Calculated properties

| compound | symmetry | case | method | remark | ΔE_sub [eV] |
|---|---|---|---|---|---|
| fluorite-type AuIn2 | - | Mg dopant on an Au site (Mg(Au)), 1 in 8 | MS-PBEl | doubtful: it includes the strain energy of another functional's geometry | 1.33 |
| hexagonal LiCdBO3 | - | Sb dopant on a Cd site (Sb(Cd)), 1 in 6 | HSE06 | - | 3.15 |
| trigonal ordered In0.75Al0.25As0.5Sb0.5 | P3m1 | Ge dopant on a Sb site (Ge(Sb)) (site 2 of 2), 1 in 8 | AM05 | doubtful: it includes the strain energy of another functional's geometry | 0.42 |
| tetragonal ordered Cs1.5K0.5S | P-4m2 | Sr dopant on a Cs site (Sr(Cs)) (site 2 of 3), 1 in 12 | SevenNet-l3i5 (machine-learned potential) | - | -1.09 |
| tetragonal Al5 Rh4 Ta1 | P4/mmm | Ge dopant on an Al site (Ge(Al)) (site 1 of 3), 1 in 20 | MS-B86bl | doubtful: it includes the strain energy of another functional's geometry | 1.71 |
| tetragonal Ni4 Pd4 Pt1 | I4/mmm | Au dopant on a Ni site (Au(Ni)), 1 in 12 | r2SCAN | - | 0.01 |
| cubic As1 Ba2 O6 Sc1 | Fm-3m | P dopant on an As site (P(As)), 1 in 4 | r2SCAN+rVV10 | - | -1.62 |
| BaYCuTe3 | Cmcm | Sb substituting for Te (6-fold site), 1 in 18 | r2SCAN+rVV10 | doubtful | 1.92 |
| monoclinic ordered Ga0.6Al0.4P0.4As0.6 | Cm | Zn dopant on an Al site (Zn(Al)) (site 2 of 2), 1 in 6 | r2SCAN | - | 1.35 |
| hexagonal PdTe | - | Br dopant on a Te site (Br(Te)), 1 in 16 | LDA | doubtful: it includes the strain energy of another functional's geometry | 0.02 |
| rhombohedral Ca4 Ir1 O6 | R-3c | Sb dopant on an Ir site (Sb(Ir)), 1 in 4 | r2SCAN+D3(BJ)-ATM | doubtful: it includes the strain energy of another functional's geometry | -2.36 |
| orthorhombic Ge2 Si5 Sn7 | Imm2 | Bi dopant on a Sn site (Bi(Sn)) (site 6 of 7), 1 in 14 | MS1 | doubtful: it includes the strain energy of another functional's geometry | 0.95 |
| cubic Rh1 V15 | Pm-3m | Ti dopant on a vanadium site (Ti(V)) (site 4 of 4), 1 in 30 | PBEsol | - | 0.25 |
| hexagonal Cd2 S3 Zn1 | P6_3mc | Hg dopant on a Zn site (Hg(Zn)), 1 in 6 | rVV10 | doubtful: it includes the strain energy of another functional's geometry | 1.27 |
| TaCr2 | Fd-3m | Mo substituting for Cr, 1 in 16 | HSE06 | - | -0.67 |
| 2H-NbSe2 | P6_3/mmc | Zr dopant on a Nb site (Zr(Nb)), 1 in 8 | N12 | doubtful: it includes the strain energy of another functional's geometry | -0.37 |